[r2SCAN+rVV10] La5Se7 [C2/m]: Fermi-level density of states = 0.16 per eV per atom
[r2SCAN+rVV10] BaLaNiS3 [Cmcm]: elastic modulus c11 = 121 GPa, elastic modulus c12 = 41.5 GPa, elastic modulus c13 = 23.4 GPa, elastic modulus c22 = 60.8 GPa, elastic modulus c23 = 36.2 GPa, elastic modulus c33 = 109 GPa
[r2SCAN+rVV10 shifted to the HSE06 gap] CdIn2Po4 [I-4]: index of refraction at 589 nm for light polarized perpendicular to the c-axis = 4.63, refractive index n in the crystallographic c direction at λ = 589 nm = 4.56
[DFT (r2SCAN)] Sr2Ca(AsO4)2 [R-3m]: in-plane electron effective mass m*ab = 0.43 m_0, electron effective mass along the c axis = 0.47 m_0
[DFT (r2SCAN)] YSiO [R-3m]: elastic modulus c11 = 216 GPa, elastic modulus c12 = 83.1 GPa, elastic modulus c13 = 57.0 GPa, elastic modulus c33 = 197 GPa, elastic modulus c44 = 73.0 GPa, elastic modulus c14 = 10.2 GPa
[DFT (r2SCAN)] Ca2RuAl3 [P63/mmc]: Fermi-level density of states = 0.62 per eV per atom
[DFT (r2SCAN)] Ni6InAl [P4/mmm]: absolute value of the nuclear quadrupole coupling constant of aluminum = 0.755 MHz, highest ν_NQR(Al) = 0.226 MHz
[r2SCAN+rVV10] La6AsP3Se2 [C2/m]: La 5d orbital occupancy per atom = 2.0, La 4f orbital occupancy per atom = 0.2, band center ε_4f − EF of occupied La states = -2.28 eV, As 4s orbital occupancy per atom = 1.5, band center ε_4s − EF of occupied As states = -10.28 eV, As 4p orbital occupancy per atom = 3.8
[DFT (r2SCAN)] Sc4AlC2Bi [P-6m2]: hyperbolic bandwidth = 0.28 eV, mean interband ε″ (800–2500 nm) = 24
[r2SCAN+rVV10 shifted to the HSE06 gap] Hg4SiSe6 [Cc]: refractive index at 589 nm in a direction 34° from the a axis = 3.12, index of refraction for b-polarized light (589 nm) = 3.21, refractive index (589 nm, 53° from c) = 3.30
[DFT (r2SCAN)] HfCuGaAl [Pmmm]: avg. Bader charge (Hf) = 1.23 e, avg. Bader charge (Cu) = -0.76 e, avg. Bader charge (Ga) = -0.84 e, avg. Bader charge (Al) = 0.37 e
[DFT (r2SCAN)] Rb2PtSb2 [Cmcm]: non-SOC r2SCAN band gap = 0.82 eV
[DFT (r2SCAN)] Ni3Al2B2 [Cmmm]: ε″ (interband, 3 eV) = 12, ε″ (interband, 5 eV) = 10
[DFT (r2SCAN)] SrZnGe [P63/mmc]: lightness (L*) = 78, CIELAB a* = -4, CIELAB b* = 11, C* = 12
[DFT (r2SCAN)] HfGe [Pnma]: lightness (L*) = 76, CIELAB a* = 1, CIELAB b* = 4, C* = 4
[DFT (r2SCAN)] Sc3Ir2CuAl3 [P-62m]: Al 3p orbital occupancy per atom = 2.4, band center ε_3p − EF of occupied Al states = -3.23 eV
[r2SCAN with spin–orbit coupling] C12H16N2O [P-1]: SOC-induced valence-band spin splitting = 0.00 meV, k-linear spin-splitting coefficient of the valence band = 0.00 eV Å, conduction-band spin splitting = 0.00 meV, conduction-band spin-splitting coefficient α = 0.00 eV Å
[r2SCAN+rVV10] AgHg2RhF8 [P2/m]: principal EFG component Vzz at the Ag site = 4.89 ×10²¹ V/m², asymmetry parameter of the electric field gradient at Ag = 0.86, principal EFG component Vzz at the Rh site = -7.23 ×10²¹ V/m², asymmetry parameter of the electric field gradient at Rh = 0.38
[r2SCAN+rVV10] Y4RhTe3 [P2/c]: shortest Y–Rh distance = 2.73 Å, shortest Y–Te distance = 3.03 Å
[DFT (r2SCAN)] Mg3Pd3In2 [Immm] (remark: elastically unstable): elastic modulus c11 = 119 GPa, elastic modulus c12 = 63.2 GPa, elastic modulus c13 = 53.2 GPa, elastic modulus c22 = 135 GPa, elastic modulus c23 = 39.4 GPa, elastic modulus c33 = 101 GPa
[r2SCAN+rVV10] AuSe2O5 [C2/c]: Au spin moment magnitude (with SOC) = 0.39 Bohr magnetons
[DFT (r2SCAN)] La2PtIn [Cmcm]: absolute value of the nuclear quadrupole coupling constant of indium = 223 MHz, highest ν_NQR(In) = 36.6 MHz
[DFT (r2SCAN)] Y2Pt6ZnB [R-3m]: formation energy from the elements = -0.95 eV atom⁻¹
[r2SCAN+rVV10] Ba3Sr2LaTe6 [C2/m]: shear modulus = 21.7 GPa, Young's modulus of elasticity = 54.8 GPa, Poisson ratio = 0.26, density ρ = 5.29 g/cm3, incompressibility K = 38.1 GPa, A^U = 1.8
[DFT (r2SCAN)] Mn2Ni4Zn2C [I4/mmm]: shear modulus = 84.9 GPa, Young's modulus of elasticity = 217 GPa, Poisson ratio = 0.28, density ρ = 7.94 g/cm3, incompressibility K = 164 GPa, A^U = 0.19
[DFT (r2SCAN)] LaPtAuSn2 [P21/m]: DOS(EF) (with SOC) = 0.35 per eV per atom
[DFT (r2SCAN)] GaTiV3Se8 [R3m]: average Bader volume of Ga = 15.0 Å^3, average Bader volume of Ti = 9.8 Å^3, average Bader volume of V = 10.5 Å^3, average Bader volume of Se = 27.8 Å^3
[hybrid DFT (HSE06)] ErTmO2(CN2) [P3m1] (remark: 4f levels left out): calculated Eg (direct) = 5.25 eV
[DFT (r2SCAN)] Sc2TiZnC [P4/mmm]: ε″ (interband, 3 eV) = 14, ε″ (interband, 5 eV) = 10
[DFT (r2SCAN)] CuGa3 [P4/mmm]: Cu 3d partial density of states at the Fermi level per eV per Cu atom = 0.082, Ga 4s partial density of states at the Fermi level per eV per Ga atom = 0.098, Ga 4p partial density of states at the Fermi level per eV per Ga atom = 0.24
[r2SCAN+rVV10] HgSn2As2 [R-3m]: lightness (L*) = 82, CIELAB a* = -6, CIELAB b* = -6, C* = 9
[DFT (r2SCAN)] Y2Pd3Ag2 [C2/m]: real part of the dielectric function at 633 nm = 0.44, ε″(633 nm) = 13